First-principles data

rev-vdW-DF2//r2SCAN+rVV10 gives the reaction C8H20NSi* + H2O → SiMe2(nBu)(NMe2) + OH* at a full inhibitor layer of butyl(dimethylamino)dimethylsilane (bound by SiMe2(nBu)(NMe2) → SiC8H20N* + ½ H2; 1.3 per nm²) on clean Cu(111) surface (1.48 nm² cell) (remark: r2SCAN+rVV10 missed its lab check on layers' densities and losses) an activation barrier (from the adsorbed state) of 1.20 eV, a transition-state energy (relative to the separated reactants) of 0.83 eV, a reaction energy (from the separated reactants to the adsorbed products) of -0.62 eV, a reaction energy (from the separated reactants to the separated products) of 0.38 eV and a desorption energy of the gaseous product of 1.00 eV.
transition-state theory on rev-vdW-DF2//r2SCAN+rVV10 gives hydridodimethylaluminium adsorbed on a full inhibitor layer of (dimethylamino)trimethylsilane (bound by SiMe3(NMe2) + H* → SiC3H9* + C2H7N; 2.8 per nm²), less one molecule per cell, on a-SiO2 with a surface OH coverage of 4.1 per nm² (1.45 nm² cell, gas at 10 Pa) (remark: not checked against measurements; one patch of a glass that a learned potential made; the slab has a lower form; with estimated vibrations) a log10 of the equilibrium fractional coverage by the intact molecule, ignoring reactions (250 °C) of -7.0.
optB88-vdW//r2SCAN+rVV10 gives tricarbonyl(trimethylenemethane)ruthenium adsorbed on monoclinic HfO2(001) (aminated, bridging NH2: 3.8 nm⁻², bridging OH: 3.8 nm⁻²) (1.06 nm² cell) (remark: not checked against measurements; a lower, reacted state exists; the slab has a lower form) a molecular adsorption energy (negative if bound) of -0.70 eV.
transition-state theory on rev-vdW-DF2//r2SCAN+rVV10 predicts that the reaction hexyne → C6H9* + H* (by C-H scission, on the surface's metal atoms; hexyne = 3-hexyne) on bare cubic TaN(100), distorted (1.54 nm² cell, gas at 10 Pa) (remark: this method missed its lab check on sticking probabilities; a structure isn't fully relaxed; its electronic state is in doubt; the ideal slab's distortion is peculiar to this cell) has a Arrhenius activation energy of the reaction from the adsorbed state (250 °C) of 1.03 eV, a log10 of the rate constant of the reaction from the adsorbed state in s⁻¹ (250 °C) of 2.0, a log10 of the reverse rate constant in s⁻¹ (250 °C) of -1.8 and a log10 of the reaction probability per collision (250 °C) of 0.0.
r2SCAN+rVV10 gives tetrakis(dimethylamido)zirconium adsorbed on a full inhibitor layer of aniline (bound by aniline + OH* → C6H6N* + H2O; 2.3 per nm²) on hydroxylated m-ZrO2(-111), bridging OH coverage 4.5 nm⁻² (1.33 nm² cell) a shortest distance from the molecule's H to the surface's Zr of 2.49 Å, a height of the precursor's Zr above the undisturbed layer's top heavy atom of 1.7 Å and a net Bader charge of the adsorbed molecule of 0.02 e.
transition-state theory on optB88-vdW//r2SCAN+rVV10 predicts that the reaction O-H* + Ru(EtCp)2 → O-Ru(EtCp)* + EtCpH (Ru(EtCp)2 = bis(ethylcyclopentadienyl)ruthenium) at a full inhibitor layer of 3-hexyne (bound by hexyne + H* → C6H11*; 2.7 per nm²), less one molecule per cell, on amorphous MoO3 with 4.1 OH per nm² (a model of molybdenum's native oxide) (1.46 nm² cell, gas at 10 Pa) (remark: not checked against measurements; an unconfirmed saddle; one patch of a glass that a learned potential made; the separated products may be too high; with estimated vibrations) has a log10 of the net rate per site in s⁻¹, ignoring competing reactions (150 °C) of -11.7, a log10 of the net rate per site in s⁻¹, ignoring competing reactions (250 °C) of -9.7 and a log10 of the net rate per site in s⁻¹, ignoring competing reactions (350 °C) of -8.3.
transition-state theory on r2SCAN+rVV10 predicts that the reaction Ru(EtCp)2 → C14H17Ru* + H* (by C-H scission, on the surface's metal atoms; Ru(EtCp)2 = bis(ethylcyclopentadienyl)ruthenium) at a full inhibitor layer of pentanenitrile (bound by BuCN → C5H8N* + ½ H2; 2.8 per nm²), less one molecule per cell, on TiN(100) (clean surface) (1.78 nm² cell, gas at 10 Pa) (remark: not checked against measurements; no saddle was found; the products lie above the transition state; with estimated vibrations) has a log10 of the reaction probability per collision (250 °C) of -6.6.
r2SCAN+rVV10 predicts that the reaction Ge-H* + MoO2Cl2 → Ge-MoO2Cl* + HCl on Si0.5Ge0.5(100) with Si–Ge dimers each carrying OH on the Si and H on the Ge, the OH alternating sides along the row (1.22 nm² cell) (remark: one random arrangement of the alloy) has a H-Cl distance at the transition state (a bond that the reaction forms) of 1.49 Å, a Mo-Ge distance at the transition state (a bond that the reaction forms) of 2.86 Å, a Ge-H distance at the transition state (a bond that the reaction breaks) of 1.99 Å and a lower bound on the transition state's imaginary frequency of 212 cm-1.
transition-state theory on optB88-vdW//r2SCAN+rVV10 predicts that dicarbonyl(cyclopentadienyl)cobalt adsorbed on clean Co(0001) surface (0.84 nm² cell) (remark: not checked against measurements) has a Arrhenius activation energy of molecular desorption (250 °C) of 2.41 eV, a log10 of the rate constant of molecular desorption in s⁻¹ (150 °C) of -9.9, a log10 of the rate constant of molecular desorption in s⁻¹ (250 °C) of -4.4, a log10 of the rate constant of molecular desorption in s⁻¹ (350 °C) of -0.7 and a log10 of the rate constant of molecular desorption in s⁻¹ (450 °C) of 2.0.
ωB97M-V//r2SCAN+rVV10 predicts that the reaction Ru(dmpd)* + H2 → RuH* + Hdmpd on amorphous Si3N4 with 4.3 NH2 and 4.3 NH per nm², carrying the product of N-H* + Ru(dmpd)2 → N-Ru(dmpd)* + Hdmpd (1.16 nm² cell) (remark: not checked against measurements; a spin crossing wasn't calculated; its edge-sharing tetrahedra may be unusually reactive; one patch of a glass that a learned potential made; the precursor's own reaction is doubtful; the saddle covers only part of the step; the slab has a lower form) has an activation barrier (from the adsorbed state) of 0.94 eV and a transition-state energy (relative to the separated reactants) of 0.71 eV.
optB88-vdW//r2SCAN+rVV10 gives the reaction WF5* + H2 → WHF4* + HF on disordered RuO2 layer on Ru(0001), with 3.8 OH per nm² (a model of ruthenium's native oxide), carrying the product of WF6 → WF5* + F* (with further changes of bonds) (1.57 nm² cell) (remark: not checked against measurements; its electronic state is in doubt; one patch of a glass that a learned potential made; the precursor's own reaction is doubtful) an activation barrier (from the adsorbed state) of 1.55 eV, a transition-state energy (relative to the separated reactants) of 1.45 eV, a reaction energy (from the separated reactants to the adsorbed products) of 1.17 eV, a reaction energy (from the separated reactants to the separated products) of 1.48 eV and a desorption energy of the gaseous product of 0.31 eV.
optB88-vdW//r2SCAN+rVV10 gives H2 adsorbed on wurtzite CoO(0001) with 5.7 bridging OH per nm² (a model of cobalt's native oxide), carrying the product of Ru(dmbd)(CO)3 → Ru(dmbd)(CO)2* + CO (1.40 nm² cell) (remark: not checked against measurements; this method nearly closes the oxide's gap) a molecular adsorption energy (negative if bound) of -0.10 eV.
rev-vdW-DF2//r2SCAN+rVV10 gives the reaction Ru(cymene)(C6H7)* + H2 → Ru(C6H7)(H2)* + cymene (with the co-reactant's H-H bond parted) on Cu2O(100) with 5.6 bridging OH per nm² (a model of copper's native oxide), carrying the product of Ru(cymene)(chd) → C16H21Ru* + H* (by C-H scission, and then H2O leaves to the gas, taking the surface's OH with it) (1.43 nm² cell) (remark: not checked against measurements; a lower path may exist; crowded by its periodic images; from a constrained structure, not a true saddle; the precursor's own reaction is doubtful) an activation barrier (from the adsorbed state) of 1.54 eV.
rev-vdW-DF2//r2SCAN+rVV10 predicts that the reaction HfCp2Me2 → C12H15Hf* + H* (by C-H scission; HfCp2Me2 = bis(cyclopentadienyl)dimethylhafnium) at a full inhibitor layer of butanal (bound by butanal → C4H7O* + ½ H2; 3.8 per nm²), less one molecule per cell, on clean Ru(0001) surface (1.57 nm² cell) (remark: not checked against measurements; an unconfirmed saddle) has a transition-state energy (relative to the separated reactants) of -0.41 eV, an activation barrier (from the adsorbed state) of 0.37 eV and a shift of the transition-state energy by the inhibitor (inhibited less uninhibited surface, each at its best site) of 0.63 eV.
r2SCAN+rVV10 gives the reaction Mo(CO)6 → Mo(CO)5* + CO* on O-precovered W(110) (θ = 0.5 ML, threefold hollows, 2×1 structure) (1.13 nm² cell) (remark: this method missed its lab check on barriers; a bond of the adsorbed molecule is much longer than in the gas) an activation barrier (from the adsorbed state) of 0.24 eV.
transition-state theory on HSE06-D3(BJ)//r2SCAN+rVV10 predicts that the reaction [C6H7N]* + MoCl5 → [C6H7N]·MoCl5 at a full inhibitor layer of aniline (bound by aniline → aniline*; 0.9 per nm²) on amorphous Al2O3 with 7.2 F per nm² (1.11 nm² cell, gas at 10 Pa) (remark: not checked against measurements; one patch of a glass that a learned potential made; the slab has a lower form; with estimated vibrations) has a log10 of the net rate per site in s⁻¹, ignoring competing reactions (250 °C) of -5.2, a log10 of the net rate per site in s⁻¹, ignoring competing reactions (400 °C) of -3.4 and a log10 of the net rate per site in s⁻¹, ignoring competing reactions (550 °C) of -3.0.